According to r2SCAN+rVV10, La3ThPSe5 [Pmn21] has a density of 6.55 g/cm³ and a cohesive energy of 5.79 eV/atom.

According to DFT-PBEsol, Fe3Co2Ni9P7 [P-6] has a density of 7.53 g/cm³ and a states at Fermi level of 0.48 per eV per atom.